Computed values

optB88-vdW gives Al4CoPtRh (space group C2/m, monoclinic) (remark: doubtful: it includes the strain energy of another functional's geometry) a ΔE_mix vs. R-3m Co2PtAl4 and R-3m Rh2PtAl4 of 5.997 meV atom⁻¹.